Computed values

Crystal & Space group & Method & Formation energy per atom [eV per atom] \\
\hline
In7Te & Fm-3m & r2SCAN & -0.02 \\
NiGe2SiO7 & P1, #1 & r2SCAN+U & -2.08 \\